compound	system	theory	remark	result
amorphous hydrogenated silicon carbide (a-SiC:H) containing 42 at.% hydrogen (Si40C44H60 model)	reaction Si-H + NH3 → Si-NH2 + H2 of one molecule with one Si-H bond, single site chosen for low TS energy, bond length: 1.49 Å, attacked Si coordination: 1 H + 3 C, leaving H coordination: 1 Si	r2SCAN+rVV10	this method missed its lab check on reaction energies; the glass is a bond-switching model	reaction free energy ΔG (T = 25 °C, p = 1 bar for each gas, byproduct desorbed into the gas) -0.49 eV; reaction free energy ΔG (T = 400 °C, p = 1 bar for each gas, byproduct desorbed into the gas) -0.39 eV; reaction free energy ΔG (T = 900 °C, p = 1 bar for each gas, byproduct desorbed into the gas) -0.32 eV
borosilicate glass with a 4:15 molar ratio of boron to silicon (model composition Si30B8O72)	reaction Si-O + HF → Si-F + H-O of one molecule with one Si-O bond, single 1.62 Å bond picked for low TS energy, attacked Si 4-fold coordinated by O, leaving O 2-fold coordinated by Si, bond angle at that O 130°	r2SCAN+rVV10	this method missed its lab check on reaction energies; the glass is a bond-switching model; the attacked bond doesn't fully break	reaction free energy (25 °C, 1 bar of each gas) 0.64 eV; reaction free energy (400 °C, 1 bar of each gas) 1.24 eV; reaction free energy (900 °C, 1 bar of each gas) 2.01 eV
Si30C10O55H30 model of organosilicate glass (SiCOH) with a methyl-to-silicon ratio of 1:3	reaction Si-O + H2 → Si-H + H-O of one molecule with one Si-O bond, single 1.62 Å bond picked for low TS energy, attacked Si 4-fold coordinated by O, leaving O 2-fold coordinated by Si, bond angle at that O 122°	r2SCAN+rVV10	this method missed its lab check on reaction energies; the glass is a bond-switching model	reaction free energy (25 °C, 1 bar of each gas) 1.45 eV; reaction free energy (400 °C, 1 bar of each gas) 1.91 eV; reaction free energy (900 °C, 1 bar of each gas) 2.53 eV
a-SiCN:H (39 at.% H, Si36N22C28H54)	reaction Si-CH3 + H2 → Si-H + CH4 of one molecule with one Si-CH3 bond, at a representative 1.88 Å Si–C bond, with the attacked Si coordinated by 4 C, and the leaving C by 3 H and 1 Si at 107°, 113° and 115° to that bond	r2SCAN+rVV10	this method missed its lab check on reaction energies; the glass is a bond-switching model	reaction free energy ΔG (T = 25 °C, p = 1 bar for each gas, byproduct desorbed into the gas) -0.14 eV; reaction free energy ΔG (T = 400 °C, p = 1 bar for each gas, byproduct desorbed into the gas) -0.20 eV; reaction free energy ΔG (T = 900 °C, p = 1 bar for each gas, byproduct desorbed into the gas) -0.21 eV
organosilicate glass (SiCOH) in porous form (methyl:Si = 2:3, cell formula Si27C18O45H54)	reaction Si-CH3 + HCl → Si-Cl + CH4 of one molecule with one Si-CH3 bond, at one 1.84 Å bond picked for a low transition state, with the attacked Si bonded to O at 1.61, O at 1.63, O at 1.63 and C at 1.84 Å, and the leaving C to 3 H and 1 Si at angles of 111°, 111° and 112° to the bond	r2SCAN+rVV10	this method missed its lab check on reaction energies; the glass is a bond-switching model	reaction free energy ΔG (T = 25 °C, p = 1 bar for each gas, byproduct desorbed into the gas) -0.99 eV; reaction free energy ΔG (T = 400 °C, p = 1 bar for each gas, byproduct desorbed into the gas) -0.94 eV; reaction free energy ΔG (T = 900 °C, p = 1 bar for each gas, byproduct desorbed into the gas) -0.84 eV
Hf2Si2O5N2 (amorphous)	reaction Si-N + H2O → Si-OH + H-N of one molecule with one Si-N bond, N bound to 3 Si is displaced from Si with 2 O and 2 N ligands, at a single representative 1.7 Å bond forming Si–N–Si angles of 122° and 123°	r2SCAN+rVV10	this method missed its lab check on reaction energies; a learned potential made the glass; other bonds change too; the search is unsure in glasses with a metal; the attacked bond doesn't fully break	reaction free energy (25 °C, 1 bar of each gas) 0.85 eV; reaction free energy (400 °C, 1 bar of each gas) 1.48 eV; reaction free energy (900 °C, 1 bar of each gas) 2.28 eV
AlN (amorphous)	reaction Al-N + NH3 → Al-NH2 + H-N of one molecule with one Al-N bond, at one 2.06 Å bond picked as typical, with the attacked Al bonded to 4 N, and the leaving N to 5 Al at angles of 90°, 96°, 110° and 154° to the bond	r2SCAN+rVV10	this method missed its lab check on reaction energies; a learned potential made the glass; other bonds change too; the search is unsure in glasses with a metal; the molecule falls apart with no barrier; includes a lasting rearrangement of the glass	reaction free energy (25 °C, 1 bar of each gas) 3.74 eV; reaction free energy (400 °C, 1 bar of each gas) 4.46 eV; reaction free energy (900 °C, 1 bar of each gas) 5.41 eV
Nb2O5 (amorphous)	reaction Nb-O + H2O → Nb-OH + H-O of one molecule with one Nb-O bond, one scissile bond of 3.99 Å selected for a low-lying transition state, with 6 O around the target Nb and 2 Nb around the leaving O, whose other bonds are at 55° and 167° to it	r2SCAN+rVV10	this method missed its lab check on reaction energies; a learned potential made the glass; other bonds change too; the search is unsure in glasses with a metal; the molecule splits at another bond first; the attacked bond doesn't fully break; counted from a lower form of the glass	reaction free energy (25 °C, 1 bar of each gas) -0.56 eV; reaction free energy (400 °C, 1 bar of each gas) 0.06 eV; reaction free energy (900 °C, 1 bar of each gas) 0.84 eV
amorphous HfAl2O5	reaction Al-O + H2O → Al-OH + H-O of one molecule with one Al-O bond, at one 1.73 Å bond picked for a low transition state and for a low product, with the attacked Al bonded to 4 O, and the leaving O to 3 Al at angles of 116° and 125° to the bond	r2SCAN+rVV10	this method missed its lab check on reaction energies; a learned potential made the glass; other bonds change too; the search is unsure in glasses with a metal; the molecule falls apart with next to no barrier; the attacked bond doesn't fully break	reaction free energy (25 °C, 1 bar of each gas) -0.33 eV; reaction free energy (400 °C, 1 bar of each gas) 0.32 eV; reaction free energy (900 °C, 1 bar of each gas) 1.15 eV
amorphous Si4O5N2	reaction Si-N + NH3 → Si-NH2 + H-N of one molecule with one Si-N bond, at one 1.71 Å bond picked as typical, with the attacked Si bonded to 1 O and 3 N, and the leaving N to 3 Si at angles of 113° and 119° to the bond	r2SCAN+rVV10	this method missed its lab check on reaction energies; a learned potential made the glass; the attacked bond doesn't fully break	reaction free energy (25 °C, 1 bar of each gas) 2.27 eV; reaction free energy (400 °C, 1 bar of each gas) 2.90 eV; reaction free energy (900 °C, 1 bar of each gas) 3.70 eV
OSG (SiCOH) with one methyl group per Si atom (modeled as Si22C22O33H66)	reaction Si-O + HBr → Si-Br + H-O of one molecule with one Si-O bond, attack at the Si of one SiO3C1 unit, 1.63 Å bond taken as typical, leaving O shared by 2 Si with a bridging angle of 148°	r2SCAN+rVV10	this method missed its lab check on reaction energies; the glass is a bond-switching model	reaction free energy (25 °C, 1 bar of each gas) 1.02 eV; reaction free energy (400 °C, 1 bar of each gas) 1.57 eV; reaction free energy (900 °C, 1 bar of each gas) 2.26 eV
BPSG (Si28B6P4O75 model, Si:B:P = 14:3:2)	reaction P=O + H2O → P(OH)-OH of one molecule with one P=O bond, at one 1.46 Å bond chosen for a low-energy saddle point, where the P under attack has 4 O neighbours and the O of the double bond has 1 P	r2SCAN+rVV10	this method missed its lab check on reaction energies; the glass is a bond-switching model; other bonds change too	reaction free energy (25 °C, 1 bar of each gas) 0.52 eV; reaction free energy (400 °C, 1 bar of each gas) 1.19 eV; reaction free energy (900 °C, 1 bar of each gas) 2.06 eV
HfO2 (amorphous)	reaction Hf-O + H2 → Hf-H + H-O of one molecule with one Hf-O bond, single 1.92 Å bond picked for low TS energy, attacked Hf 7-fold coordinated by O, leaving O 2-fold coordinated by Hf, bond angle at that O 113°	r2SCAN+rVV10	this method missed its lab check on reaction energies; a learned potential made the glass; other bonds change too; the search is unsure in glasses with a metal; the attacked bond doesn't fully break	reaction free energy (25 °C, 1 bar of each gas) 0.82 eV; reaction free energy (400 °C, 1 bar of each gas) 1.31 eV; reaction free energy (900 °C, 1 bar of each gas) 1.98 eV
SiO2 (amorphous)	reaction Si-O + H2 → Si-H + H-O of one molecule with one Si-O bond, a single typical 1.62 Å bond between the attacked Si (bound to 4 O) and the leaving O (bound to 2 Si, bond angle 139°)	r2SCAN+rVV10	this method missed its lab check on reaction energies; a learned potential made the glass	reaction free energy (25 °C, 1 bar of each gas) 2.09 eV; reaction free energy (400 °C, 1 bar of each gas) 2.57 eV; reaction free energy (900 °C, 1 bar of each gas) 3.21 eV
ZrSiO4 (amorphous)	reaction Si-O + H2O → Si-OH + H-O of one molecule with one Si-O bond, one site selected for a low-lying product, d(Si–O) = 1.62 Å, attacked Si with 4 O neighbors, leaving O with 1 Si and 2 Zr, ∠ at O = 90° and 171° from this bond	r2SCAN+rVV10	this method missed its lab check on reaction energies; a learned potential made the glass; other bonds change too; the search is unsure in glasses with a metal; the attacked bond doesn't fully break	reaction free energy (25 °C, 1 bar of each gas) -0.39 eV; reaction free energy (400 °C, 1 bar of each gas) 0.26 eV; reaction free energy (900 °C, 1 bar of each gas) 1.07 eV
Zn2SiO4 (amorphous)	reaction Si-O + HF → Si-F + H-O of one molecule with one Si-O bond, one reaction site chosen for a low transition state: 1.6 Å bond, attacked Si 4-fold coordinated by O, leaving O linked to 1 Si and 1 Zn at 109° from the bond	r2SCAN+rVV10	this method missed its lab check on reaction energies; a learned potential made the glass; other bonds change too; the search is unsure in glasses with a metal	reaction free energy (25 °C, 1 bar of each gas) -0.56 eV; reaction free energy (400 °C, 1 bar of each gas) 0.03 eV; reaction free energy (900 °C, 1 bar of each gas) 0.80 eV